First-principles data

crystal & space group & system & theory & remark & result \\
\hline
Al5BN3P3 & Cm & at 3 GPa & PBEsol & - & longest distance from Al to its first shell of neighbours 2.291 Å; change in volume -2.416 % \\
In4AlGaAs2Sb4 & Cm & -0.5% biaxial strain in the (010) plane & PBEsol & - & longest distance from Al to its first shell of neighbours 2.660 Å; strain normal to the (010) plane 0.344 % \\
AlVAs₂I₂ & No. 38 & uniaxial strain ∥ [100]: -3% & PBE+D3(BJ) & - & longest distance from Al to its first shell of neighbours 2.550 Å; mean transverse strain 0.083 % \\
In₃AlSb₃As & No. 47 & uniaxial strain ∥ [100]: +1.6% & PBE & - & longest distance from Al to its first shell of neighbours 2.947 Å; mean transverse strain -0.622 % \\
TaNbAl6 & C2/m & at 4 GPa & PBEsol & - & longest distance from Al to its first shell of neighbours 2.842 Å; change in volume -2.738 % \\
Pt2CoNi2Al5 & C2/m & +1.6% uniaxial strain along [010] & PBEsol & - & longest distance from Al to its first shell of neighbours 3.097 Å; mean transverse strain -0.564 % \\
Ga₂Al₂As₃Bi & No. 6 & uniaxial strain ∥ [100]: -0.5% & PBE & - & longest distance from Al to its first shell of neighbours 2.691 Å \\
ScLuAl2O6 & P21/c & at 9 GPa & r2SCAN & - & longest distance from Al to its first shell of neighbours 1.879 Å; change in volume -6.120 % \\
AlInGa4As6 & Cm & +1.2% biaxial strain in the (001) plane & PBEsol & - & longest distance from Al to its first shell of neighbours 2.503 Å; strain normal to the (001) plane -0.596 % \\
InGa2AlO6 & Cm & -1.6% biaxial strain in the (001) plane & PBE & - & longest distance from Al to its first shell of neighbours 1.863 Å; strain normal to the (001) plane 1.385 % \\
In₂GaAlAs₄ & No. 6 & +1.5% (100) biaxial strain & PBE & - & longest distance from Al to its first shell of neighbours 2.567 Å; strain normal to the (100) plane -0.674 % \\
Ga₅AlN₆ & No. 8 & -1.2% (001) biaxial strain & PBEsol & - & longest distance from Al to its first shell of neighbours 1.895 Å; strain normal to the (001) plane 0.907 % \\
Pt₃Ni₃Al₂ & No. 47 & +2.4% (001) biaxial strain & PBE & - & longest distance from Al to its first shell of neighbours 2.764 Å; strain normal to the (001) plane -2.849 % \\
La₂GaAlO₆ & No. 12 & -0.5% (001) biaxial strain & LDA & - & longest distance from Al to its first shell of neighbours 1.883 Å; strain normal to the (001) plane 0.327 % \\
ScAlO3 perovskite & Pnma & -2.4% biaxial strain in the (001) plane & PBE & - & longest distance from Al to its first shell of neighbours 1.897 Å; strain normal to the (001) plane 1.684 % \\
InGaAl₂SbAs₃ & No. 6 & P = 3 GPa & PBEsol & - & longest distance from Al to its first shell of neighbours 2.563 Å; change in volume -4.347 % \\
GaAl₃B₂As₆ & No. 8 & -0.5% (001) biaxial strain & PBE & - & longest distance from Al to its first shell of neighbours 2.535 Å; strain normal to the (001) plane 0.305 % \\
AlB₂N₂P & No. 8 & uniaxially strained by -1.5% along [001], zero transverse strain & PBE+D3(BJ) & doubtful: the result may have an error that comes from the set-up or the analysis & longest distance from Al to its first shell of neighbours 1.861 Å \\
La₂YAl₃O₉ & No. 65 & - & PBE & - & longest distance from Al to its first shell of neighbours 1.907 Å \\
D0a Cu₃Al & - & +1% (010) biaxial strain & PBE & - & longest distance from Al to its first shell of neighbours 2.637 Å; strain normal to the (010) plane -0.783 % \\
ScAlSi₂O₇ & No. 5 & +0.75% (100) biaxial strain & PBE & - & longest distance from Al to its first shell of neighbours 2.016 Å; strain normal to the (100) plane -0.624 % \\
Ni2AlAs & Pmc21 & - & PBE & - & longest distance from Al to its first shell of neighbours 2.541 Å \\
AgAl₃ & No. 65 & - & PBEsol & - & longest distance from Al to its first shell of neighbours 2.868 Å \\
GaAl₃AsSb₃ & No. 8 & -2% (100) biaxial strain & PBEsol & - & longest distance from Al to its first shell of neighbours 2.668 Å; strain normal to the (100) plane 1.124 % \\